First-principles data

We ran HSE06 ΔSCF on r2SCAN+rVV10 geometries on a surface Hf atom (bonded to 4 F and 4 O; 2.3 Å below the adsorbate-free surface's top heavy atom) beside intact adsorbed H2O2 on HfO2(-111) (monoclinic, fluorinated, F coverage 18.3 nm⁻²) (adsorbed at an areal density of 0.76/nm²) (remark: its lab check passed, but had no case like this; the surface is metastable, as it has a lower form; a bond of the surface opens; less sure for a transition metal in a compound) and found that its Hf 4f7/2 binding energy shift relative to the substrate peak is 1.13 eV. When Co(iPr-dad)2 adsorbed on Si-terminated CoSi2(111) precovered with 5.4 Cl per nm² (1.49 nm² cell, iPr-dad: 1,4-diisopropyl-1,4-diazabutadiene) is calculated with r2SCAN+rVV10//rev-vdW-DF2 (remark: the same calculation in rev-vdW-DF2 missed its lab check on clean surfaces), the E_ads (negative if bound) is -1.47 eV and the shift in adsorption energy vs. the clean surface (positive if weaker) is -0.03 eV.